Simulation summary

monoclinic HfO₂, substitutional W on the Hf site (W_Hf), charge -1, spin 3/2, about C1 symmetry, nucleus: Hf with 7 O at 2.05 to 2.26 Å, 3.37 Å from the atom with the most spin by DD-PBE0 on HSE06 geometries => Voronoi atomic spin population ρ 0.006 electrons
an O vacancy in amorphous InGaZnO4 of low density (5.24 g/cm³), 168-atom sample no. 6 by HSE06 (relaxed in HSE06) (remark: a learned potential made the glass; not checked against measurements; corrected for the glass's own relaxation) => Em (long-range, from the deepest site), q = +2 1.85 eV
a-SiO₂ with an OH site density of 4.1 sites/nm², iodoethane adsorbed, surface cell area 1.45 nm², p = 10 Pa by transition-state theory on rev-vdW-DF2//r2SCAN+rVV10 (remark: not checked against measurements; one patch of a glass that a learned potential made; the slab has a lower form) => log10(equilibrium coverage) of the molecularly adsorbed species at 250 °C, as a fraction of sites and with reactions neglected -6.1
reaction Ru(PhEt)(chd)* + O* → Ru(chd)* + cyclo[C(CH2CH3)(O)CHCHCHCHCH]* on Ru(0001) precovered with 7.5 O per nm², 1.59 nm² cell, PhEt: ethylbenzene, chd: 1,3-cyclohexadiene by harmonic transition-state theory on r2SCAN+rVV10//rev-vdW-DF2 (remark: the same calculation in rev-vdW-DF2 missed its lab check on clean surfaces' barriers; only an estimate, as no saddle converged; may be too fast, as any rise to the separated fragments isn't counted) => log10 of the forward rate coefficient in s⁻¹ per surface site at 200 °C, for unit coverages of the reactants -12.9, log10 of the forward rate coefficient in s⁻¹ per surface site at 300 °C, for unit coverages of the reactants -8.4, log10 of the forward rate coefficient in s⁻¹ per surface site at 400 °C, for unit coverages of the reactants -5.2
diamond cubic Si, Au at an interstitial site (Auᵢ), net magnetization 1 μB (q = 0), 0 μB (q = -1), metastable geometry for q = 0 by DD-r2SCAN (remark: one charge is never the lowest (negative U); the carrier changes its orbital on the way; one vibration describes it poorly; from an extrapolated curve; such barriers missed their lab check, and real ones can be far lower) => classical barrier for electron capture at charge state 0 (configuration-coordinate diagram) 0.30 eV, Marcus barrier for electron capture in charge state 0 0.01 eV
amorphous In₂O₃, In atom (bonded to 6 O; to 5 O without the defect; 2.90 Å from the defect) at interstitial H (charge -1; as a hydroxyl; nearest metals In at 2.7 Å, In at 2.9 Å, In at 2.9 Å, In at 3.0 Å and In at 3.2 Å) by DFT-r2SCAN (remark: such values missed their lab check, which had only other elements; a learned potential made the glass; the structure isn't a minimum in HSE06; it may ionize in a larger cell; metals trap two of the electrons, and in HSE06 such forms are almost never as stable as charge +1; includes a lasting rearrangement of the glass) => ¹¹⁵In quadrupolar coupling constant C_Q -168 MHz, EFG asymmetry parameter η 0.72